| compound | space group | method | magnetocrystalline anisotropy constant [MJ/m³] | magnetic anisotropy energy (MAE) [meV per magnetic atom] |
|---|---|---|---|---|
| Mn2IBr2F | P3m1 | r2SCAN + spin-orbit coupling | -0.76 | -0.34 |